an adatom of Sn on free-standing monolayer SnS (puckered)
functional: rev-vdW-DF2
remark: such values missed their lab check
(2+/+) defect level above the top of the valence band: 0.53 eV
(2+/+) defect level below the bottom of the conduction band: 0.97 eV
(+2/+1) transition level referenced to vacuum: -4.26 eV
(+/0) defect level above the top of the valence band: 0.72 eV
(+/0) defect level below the bottom of the conduction band: 0.79 eV
(+1/0) transition level referenced to vacuum: -4.07 eV

W-site Fe in free-standing 2H-WS2 single layer
functional: rev-vdW-DF2
remark: its spin or shape changed in this method; such values missed their lab check
(+/0) defect level above the top of the valence band: 0.51 eV
(+/0) defect level below the bottom of the conduction band: 1.36 eV
(+1/0) transition level referenced to vacuum: -5.42 eV
(0/-) defect level above the top of the valence band: 1.58 eV
(0/-) defect level below the bottom of the conduction band: 0.29 eV
(0/-1) transition level referenced to vacuum: -4.35 eV

sinoite (Si2N2O), silicon vacancy defect, spin magnetic moments of 0 and 1 μB in charge states -2 and -3, respectively, metastable in charge state -3
functional: HSE
(2-/3-) defect level above the top of the valence band: 4.00 eV
(2-/3-) defect level below the bottom of the conduction band: 2.59 eV

HfZrO4 (hafnium zirconium oxide) (P-1), carbon interstitial, ordered alloy
functional: HSE
remark: a lower state may be missing; a charge may not be stable; the host's gap may be too narrow; this method missed its lab check
(2+/+) defect level above the top of the valence band: 3.61 eV
(2+/+) defect level below the bottom of the conduction band: 1.84 eV
(+/0) defect level above the top of the valence band: 3.62 eV
(+/0) defect level below the bottom of the conduction band: 1.83 eV